At the r²SCAN level, ZnO:Mn (P63mc, [Mn] = 2.6×10²¹ cm⁻³, 6.25% of Zn sites) (periodically repeated neutral dopants, lattice constants fixed at the undoped r2SCAN values, no SOC) (remark: not checked against measurements; the valence band edge is ill-defined) shows a calculated Ē(second-lowest majority-spin Mn d gap level) − E_VBM of 0.86 eV, a calculated bottom of the second-lowest majority-spin Mn d level in the gap (above the valence band edge) of 0.58 eV, a calculated top of the second-lowest majority-spin Mn d level in the gap (above the valence band edge) of 1.13 eV, a filling of the second-lowest majority-spin Mn d level in the gap of 100 % and a share on Mn of the second-lowest majority-spin Mn d level in the gap of 68 %.